{"compound": "lead hafnium sulfide (PbHfS₃)", "space_group": "R3c", "method": "r²SCAN+rVV10", "shear modulus G [GPa]": 31, "modulus of elasticity [GPa]": 81}
{"compound": "potassium copper oxide (K₅CuO₄)", "space_group": "P2₁/c", "method": "r²SCAN+U", "shear modulus G [GPa]": 16, "modulus of elasticity [GPa]": 39}
{"compound": "thallium indium sulfide (TlIn₃S₃)", "space_group": "Pnnm", "method": "r²SCAN+rVV10", "shear modulus G [GPa]": 20, "modulus of elasticity [GPa]": 51}
{"compound": "NaCl-type zirconium monosulfide", "method": "DFT (r2SCAN)", "shear modulus G [GPa]": 58, "modulus of elasticity [GPa]": 154}
{"compound": "yttrium titanium germanide (YTiGe)", "space_group": "I4/mmm", "method": "DFT-LDA", "shear modulus G [GPa]": 43, "modulus of elasticity [GPa]": 113}
{"compound": "V3SbO10", "space_group": "P1", "method": "DFT (r2SCAN)", "shear modulus G [GPa]": 75, "modulus of elasticity [GPa]": 186}
{"compound": "Ga2BP3N8", "space_group": "R3", "method": "DFT (r2SCAN)", "shear modulus G [GPa]": 126, "modulus of elasticity [GPa]": 322}
{"compound": "strontium titanium vanadium oxide (Sr₃TiV₂O₉)", "space_group": "P-3m1", "method": "DFT (r2SCAN)", "shear modulus G [GPa]": 119, "modulus of elasticity [GPa]": 296}
{"compound": "Ni(ClO4)Cl", "space_group": "C2/c", "method": "r²SCAN+U", "shear modulus G [GPa]": 12, "modulus of elasticity [GPa]": 32}
{"compound": "CsTi6Ge4Si2Te6", "space_group": "Fmmm", "method": "DFT (r2SCAN)", "shear modulus G [GPa]": 22, "modulus of elasticity [GPa]": 54}
{"compound": "Lu3Au3Bi2Sb2", "space_group": "I213", "method": "r²SCAN+rVV10", "shear modulus G [GPa]": 41, "modulus of elasticity [GPa]": 107}
{"compound": "lithium manganese arsenide (Li₇Mn₄As₆)", "space_group": "Pmm2", "method": "DFT (r2SCAN)", "shear modulus G [GPa]": 23, "modulus of elasticity [GPa]": 59}
{"compound": "copper niobium oxide (CuNb₃O₈)", "space_group": "Ibam", "method": "DFT (r2SCAN)", "shear modulus G [GPa]": 65, "modulus of elasticity [GPa]": 174}
{"compound": "BeGaBO4", "space_group": "I-4", "method": "DFT (r2SCAN)", "shear modulus G [GPa]": 99, "modulus of elasticity [GPa]": 249}
{"compound": "CaPo (calcium polonide)", "space_group": "P6₃/mmc", "method": "r²SCAN+rVV10", "shear modulus G [GPa]": 23, "modulus of elasticity [GPa]": 57}
{"compound": "Fe₂TiO₅ (iron(III) titanate)", "space_group": "C2/c", "method": "r²SCAN+U", "shear modulus G [GPa]": 89, "modulus of elasticity [GPa]": 233}
{"compound": "TiNb₃Te₃I₅", "space_group": "R3m", "method": "r²SCAN+rVV10", "shear modulus G [GPa]": 27, "modulus of elasticity [GPa]": 67}
{"compound": "AgZnPSe₄", "space_group": "I-4", "method": "r²SCAN+rVV10", "shear modulus G [GPa]": 15, "modulus of elasticity [GPa]": 38}
{"compound": "Li2NiFeO4", "space_group": "P2/m", "method": "r²SCAN+U", "shear modulus G [GPa]": 77, "modulus of elasticity [GPa]": 192}
{"compound": "copper gold tungsten telluride (CuAuWTe₄)", "space_group": "P-42c", "method": "DFT (r2SCAN)", "shear modulus G [GPa]": 14, "modulus of elasticity [GPa]": 34}
{"compound": "hafnium nitride (Hf₄N₃)", "space_group": "I-43m", "method": "DFT (r2SCAN)", "shear modulus G [GPa]": 119, "modulus of elasticity [GPa]": 304}
{"compound": "BeGe₂O₅", "space_group": "Pnnm", "method": "DFT (r2SCAN)", "shear modulus G [GPa]": 102, "modulus of elasticity [GPa]": 256}
{"compound": "shandite-type Ni₃In₂S₂", "method": "DFT (r2SCAN)", "shear modulus G [GPa]": 40, "modulus of elasticity [GPa]": 105}
{"compound": "Ir-Zn-Al compound Ir₃Zn₂Al", "space_group": "P-3m1", "method": "DFT (PBEsol)", "shear modulus G [GPa]": 113, "modulus of elasticity [GPa]": 294}